Computed values

* amorphous In-Ga oxide (In:Ga = 2:1), In atom (bonded to 6 O at 2.03 to 2.34 Å), defect-free, quenched sample 4: LAK on r2SCAN geometries (remark: such values missed their lab check, which had only other elements; a learned potential made the glass; the sign means little, as η is near 1) quadrupole coupling C_Q of ¹¹⁵In 205 MHz
* amorphous oxide of In and Zn in the atomic ratio 1:3, In atom (with a share of the trapped electrons; neighbours O at 2.19, 2.21, 2.24 and 2.36 Å; H at 2.32 Å; nearest metal In at 2.88 Å; 2.06 Å from the defect) at an O vacancy holding one H (charge -1; as H on metal; the missing O was bonded to 2 In and 1 Zn; nearest metals Zn at 1.9 Å, In at 2.1 Å, In at 2.2 Å, Zn at 2.6 Å and Zn at 2.9 Å): HSE06 on r2SCAN geometries (remark: such values missed their lab check, which had only other elements; a learned potential made the glass; it may ionize in a larger cell; metals trap two of the electrons, and in HSE06 such forms are almost never as stable as charge +1) quadrupole coupling C_Q of ¹¹⁵In 251 MHz, field-gradient asymmetry η 0.30
* amorphous oxide of In and Zn in the atomic ratio 5:1, In atom (bonded to 6 O; 2.61 Å from the defect) (the higher in coupling of 2 such) at interstitial H (charge -1; as a hydroxyl; nearest metals Zn at 2.5 Å, In at 2.6 Å, In at 2.6 Å, In at 2.7 Å and In at 3.1 Å): LAK on r2SCAN geometries (remark: such values missed their lab check, which had only other elements; a learned potential made the glass; it may ionize in a larger cell; metals trap two of the electrons, and in HSE06 such forms are almost never as stable as charge +1; includes a lasting rearrangement of the glass) quadrupole coupling C_Q of ¹¹⁵In 149 MHz
* amorphous oxide of In and Zn in the atomic ratio 1:2, In atom (bonded to 6 O at 2.18 to 2.29 Å), defect-free, melt-quenched sample 6: r2SCAN with semicore states (remark: such values missed their lab check, which had only other elements; a learned potential made the glass) quadrupole coupling C_Q of ¹¹⁵In -174 MHz
* amorphous In-Ga-Zn-O (In:Ga:Zn = 2:1:1), In atom (bonded to 5 O; 3.54 Å from the defect) at an O vacancy with one H 2.6 Å away (charge -1; as H on metal; the missing O was bonded to 2 In and 2 Zn; the metals nearest to the vacant site are Zn at 1.6 Å, In at 1.9 Å, In at 2.1 Å, Zn at 2.5 Å and Zn at 3.5 Å): HSE06 on r2SCAN geometries (remark: such values missed their lab check, which had only other elements; a learned potential made the glass; metals trap two of the electrons, and in HSE06 such forms are almost never as stable as charge +1) quadrupole coupling C_Q of ¹¹⁵In -188 MHz
* amorphous In-Zn oxide (In:Zn = 2:1), In atom (bonded to 6 O at 2.17 to 2.29 Å), defect-free, quenched sample 3: LAK on r2SCAN geometries (remark: such values missed their lab check, which had only other elements; a learned potential made the glass) quadrupole coupling C_Q of ¹¹⁵In 136 MHz
* amorphous oxide of In and Zn in the atomic ratio 1:1, In atom (bonded to 5 O; 3.60 Å from the defect) at interstitial H (charge -1; as H on metal; nearest metals Zn at 1.6 Å, In at 2.0 Å, In at 2.7 Å, Zn at 2.7 Å and Zn at 2.8 Å): LAK on r2SCAN geometries (remark: such values missed their lab check, which had only other elements; a learned potential made the glass; usually not the lowest form at this charge; includes a lasting rearrangement of the glass) quadrupole coupling C_Q of ¹¹⁵In -212 MHz
* amorphous In-Ga-Zn-O (In:Ga:Zn = 10:1:1), In atom (bonded to 5 O and 1 H; to 6 O without the defect; 2.20 Å from the defect) at an O vacancy holding one H (charge +1; as H on metal; the missing O was bonded to 1 In, 1 Ga and 1 Zn; nearest metals Ga at 1.8 Å, Zn at 2.0 Å, In at 2.2 Å, In at 3.3 Å and In at 3.7 Å): LAK on r2SCAN geometries (remark: such values missed their lab check, which had only other elements; a learned potential made the glass; the structure isn't a minimum in HSE06) quadrupole coupling C_Q of ¹¹⁵In 211 MHz
* amorphous In-Ga-Zn-O (In:Ga:Zn = 2:1:2), In atom (bonded to 5 O; 3.87 Å from the defect) at interstitial H (charge +1; as a hydroxyl; nearest metals Ga at 2.4 Å, Zn at 2.4 Å, Ga at 2.9 Å, Zn at 3.0 Å and In at 3.3 Å): HSE06 on r2SCAN geometries (remark: such values missed their lab check, which had only other elements; a learned potential made the glass) quadrupole coupling C_Q of ¹¹⁵In 226 MHz
* amorphous In-Ga-Zn-O (In:Ga:Zn = 3:2:1), In atom (bonded to 5 O and 1 H; to 6 O without the defect; 2.02 Å from the defect) at an O vacancy holding one H (charge +1; as H on metal; the missing O was bonded to 1 In, 1 Ga and 1 Zn; nearest metals Ga at 1.7 Å, In at 2.0 Å, Zn at 3.2 Å, Ga at 3.2 Å and In at 3.7 Å): r2SCAN meta-GGA (remark: such values missed their lab check, which had only other elements; a learned potential made the glass; includes a lasting rearrangement of the glass) quadrupole coupling C_Q of ¹¹⁵In 223 MHz, field-gradient asymmetry η 0.26
* amorphous In-Ga-Zn-O (In:Ga:Zn = 2:1:3), In atom (bonded to 5 O; 3.39 Å from the defect) at an O vacancy with one H 2.2 Å away (charge -1; as H on metal; the missing O was bonded to 1 Ga and 2 Zn; the metals nearest to the vacant site are In at 1.6 Å, In at 1.8 Å, Ga at 2.5 Å, Zn at 2.6 Å and Zn at 3.2 Å): LAK on r2SCAN geometries (remark: such values missed their lab check, which had only other elements; a learned potential made the glass; the structure isn't a minimum in HSE06; metals trap two of the electrons, and in HSE06 such forms are almost never as stable as charge +1; includes a lasting rearrangement of the glass) quadrupole coupling C_Q of ¹¹⁵In 203 MHz
* amorphous In-Ga-Zn-O (In:Ga:Zn = 5:1:3), In atom (bonded to 6 O; 2.62 Å from the defect) at two interstitial H from a split H2 (charge 0; as one H on metal and a hydroxyl; the metals nearest to either H are Zn at 1.7 Å, Zn at 2.0 Å, In at 2.5 Å, In at 2.6 Å and In at 2.6 Å): r2SCAN meta-GGA (remark: such values missed their lab check, which had only other elements; a learned potential made the glass; the sign means little, as η is near 1) quadrupole coupling C_Q of ¹¹⁵In -189 MHz, field-gradient asymmetry η 0.93
* amorphous In-Ga oxide (In:Ga = 1:1), In atom (bonded to 6 O; 2.82 Å from the defect) at interstitial H (charge +1; as a hydroxyl; nearest metals In at 2.5 Å, Ga at 2.7 Å, In at 2.7 Å, In at 2.8 Å and Ga at 2.9 Å): HSE06 on r2SCAN geometries (remark: such values missed their lab check, which had only other elements; a learned potential made the glass) quadrupole coupling C_Q of ¹¹⁵In 144 MHz
* amorphous In-Ga oxide (In:Ga = 3:1), In atom (bonded to 6 O; 3.27 Å from the defect) at interstitial H (charge -1; as a hydroxyl; nearest metals Ga at 2.7 Å, Ga at 2.7 Å, In at 2.8 Å, In at 2.8 Å and Ga at 3.2 Å): LAK on r2SCAN geometries (remark: such values missed their lab check, which had only other elements; a learned potential made the glass; metals trap two of the electrons, and in HSE06 such forms are almost never as stable as charge +1; includes a lasting rearrangement of the glass) quadrupole coupling C_Q of ¹¹⁵In -162 MHz
* amorphous In-Ga-Zn-O (In:Ga:Zn = 4:1:1), In atom (bonded to 6 O; 3.75 Å from the defect) at interstitial H (charge -1; as H on metal; nearest metals In at 1.8 Å, In at 3.1 Å, In at 3.4 Å, In at 3.5 Å and In at 3.5 Å): LAK on r2SCAN geometries (remark: such values missed their lab check, which had only other elements; a learned potential made the glass; usually not the lowest form at this charge) quadrupole coupling C_Q of ¹¹⁵In -124 MHz
* amorphous In2O3, In atom (bonded to 5 O; 3.13 Å from the defect) at interstitial H (charge -1; as H on metal; nearest metals In at 1.8 Å, In at 2.0 Å, In at 2.9 Å, In at 3.1 Å and In at 3.1 Å): LAK on r2SCAN geometries (remark: such values missed their lab check, which had only other elements; a learned potential made the glass; usually not the lowest form at this charge; includes a lasting rearrangement of the glass) quadrupole coupling C_Q of ¹¹⁵In 192 MHz